Simulation summary

| Formula | Space group | Method | Remark | Formation enthalpy [eV/atom] | lab value |
|---|---|---|---|---|---|
| Ni4Co3In3 | P2/m | hybrid DFT (HSE06) | - | 0.0 | - |
| wurtzite MnSe | - | DFT-PBEsol | not the ground state; doubtful: two programs disagree under PBEsol | -0.1 | MnSe (α, Fm-3m): formation enthalpy = -171.5 kJ/mol, or -0.8887 eV/atom (298.15 K) |